DFT results

| Compound | Symmetry | Case | Theory | Result |
|---|---|---|---|---|
| Tl₆Si₅ | R3̄c | - | DFT (r2SCAN) | crystallographic density Dx 7.998 g/cm3; ⟨dNN⟩ 2.646 Å; a-axis lattice constant 12.60 Å; unit-cell edge length c 12.39 Å; avg. NN distance at the Tl site (5 neighbors) 2.885 Å |
| InGa₂B₂Sb₅ | R3m | at 1.5 GPa | DFT (LDA) | volume 24.3 Å^3/atom |